When an O atom (neighbours Ga at 1.82 Å (which has 4 O), In at 2.16 Å (5 O), In at 2.19 Å (6 O); 3.47 Å from the defect) at an O vacancy holding one H (charge +1; as H on metal; the missing O was bonded to 1 In, 1 Ga and 1 Zn; nearest metals In at 2.1 Å, Zn at 2.4 Å, Ga at 3.3 Å, In at 3.5 Å and Zn at 3.7 Å) in low-density amorphous structure of InGaZnO4 at 5.24 grams per cubic centimetre is calculated with r²SCAN ΔSCF (remark: not checked against measurements; a learned potential made the glass; includes a lasting rearrangement of the glass; without the cell's charged background, about 0.2 eV higher per unit of positive charge), the O 1s binding energy relative to the average for oxygen in the defect-free film is -0.35 eV.

We ran r²SCAN ΔSCF on r²SCAN+rVV10 geometries on an O atom (in C6H19HfInN3O2; bonded to Hf and In; accepting an H bond from O) of the adsorbed product of the step In-O-H* + Hf(NMe2)4 → In-O-Hf(NMe2)3* + HNMe2 (earlier: InMe3 binds at O-H and loses Me as CH4, then H2O replaces the grafted group's Me with OH, releasing CH4 (twice)) on low-cristobalite SiO2 (101) facet terminated by single silanols at 4.9/nm² (adsorbed at a surface density of 0.61 × 10¹⁴ per cm²) (remark: not checked against measurements; the product may have lower forms) and found that its EB(O 1s) − EB(O 1s of O bonded to 2 H in gas-phase H2O) is -3.86 eV, its initial-state contribution to the oxygen 1s chemical shift from oxygen with 2 bonded hydrogen neighbours in H2O vapour is 0.07 eV and its final-state contribution to the O 1s core-level shift relative to O bonded to 2 H in gas-phase H2O is -3.93 eV.